Within PBEsol, Cu3Au-type PdCu3 is found to have a Drude plasma energy ħω_p averaged over directions of 7.006 eV, a (ρλ)_avg over directions of 7.978 10⁻¹⁶ Ω m², a Poisson's ratio (Hill) of 0.351, a longitudinal wave velocity of the polycrystalline aggregate of 5.014 km s⁻¹, a v_t (polycrystal) of 2.404 km s⁻¹ and an elastic-constant Debye temperature T_D of 349.3 K. Measurements on PdCu3 (disordered fcc (A1), Fm-3m) find a Debye temperature of 323 K (calorimetric).
TaGa3 (space group I4/mmm) (at 6 GPa) was studied in PBE (remark: doubtful), where its Drude plasma energy ħω_p averaged over directions equals 2.465 eV, its basal-plane Drude plasma energy ħω_p equals 2.441 eV, its bare c-axis plasma frequency ω_p,c equals 2.511 eV and its product of resistivity and electron mean free path in the ab plane equals 46.36 10⁻¹⁶ Ω m².